{"compound": "Al", "space_group": "Fm-3m, #225", "system": "random substitution of aluminum by sulfur, concentration of 2.9 per 100 host sites", "method": "PBEsol", "remark": "many defects may have changed form on relaxing", "typical distance from S to the nearest S [Å]": 4.50, "typical distance from S to the nearest Al [Å]": 2.35, "typical distance from Al to the nearest Al [Å]": 2.81}